DFT results

Q: What does r2SCAN with HSE06 band edges give for a Ga-on-N antisite defect (Ga_{N}) in Mg2GaPN4 (Pmn2_1, #31) (site 4b at 0.22 0.81 0.09) (remark: further charges may be stable)?
A: The transition level ε(1-/2-) measured from the VBM is 3.96 eV and the transition level ε(1-/2-) measured down from the CBM is 0.09 eV.